DFT results

1. (2,4-dimethylpentadienyl)(ethylcyclopentadienyl)ruthenium adsorbed on Mo(110), with half a layer of O in threefold hollows (2×1), coverage 0.89 per nm², intact: r2SCAN+rVV10 minimum H-Mo distance between adsorbate H and surface Mo 2.28 Å, largest adsorption-induced change in Ru-C bond length 0.039 Å, largest adsorption-induced change in C-H bond length 0.015 Å